Computed values

Zr$_8$Ge$_7$MoO$_{32}$ (space group I$\bar{4}$)
functional: PBEsol
net magnetic moment μ: 0.00 Bohr magnetons per atom

Zr$_2$Co$_2$Zn (space group P4/mbm)
functional: r²SCAN
rigidity modulus: 54 GPa
E: 142 GPa

NaNbO3 (space group Pmc21)
functional: r2SCAN+rVV10
mass per unit volume: 4.65 g cm⁻³
energy above the convex hull of competing phases: -51 meV/atom
atomisation energy per atom: 6.06 eV per atom
expt.: NaNbO3 (orthorhombic, Pbcm): density 4.55 g/cm³

ScHf$_6$N$_8$ (space group Fm$\bar{3}$m)
functional: r²SCAN
enthalpy of formation: -1.95 eV per atom